| Crystal | Case | Theory | Remark | log10 k_fwd (k_fwd in s⁻¹, adsorbed reactant) at 250 °C |
|---|---|---|---|---|
| a-Al₂O₃ with an OH site density of 7.2 sites/nm² | reaction GaMe3 → GaMe2* + Me* (GaMe3 = trimethylgallium), at a gas pressure of 10 Pa, in a 1.11 nm² simulation cell | transition-state theory on optB88-vdW//r2SCAN+rVV10 | r2SCAN+rVV10 missed its lab check on sticking probabilities; includes a surface proton's move; one patch of a glass that a learned potential made; other bonds change too; the slab has a lower form; with estimated vibrations | -2.1 |
| a-SiO₂ with an OH site density of 4.1 sites/nm² | reaction O-[C5H15N2Si]* + HfCl4 → O-HfCl3* + [C5H15N2Si]Cl at a full inhibitor layer of tris(dimethylamino)(methyl)silane (bound by SiMe(NMe2)3 + H* → SiC5H15N2* + C2H7N; 1.4 per nm²), at a gas pressure of 10 Pa, in a 1.45 nm² simulation cell | transition-state theory on rev-vdW-DF2//r2SCAN+rVV10 | not checked against measurements; an unconfirmed saddle; one patch of a glass that a learned potential made; other bonds change too; the slab has a lower form; with estimated vibrations | -1.7 |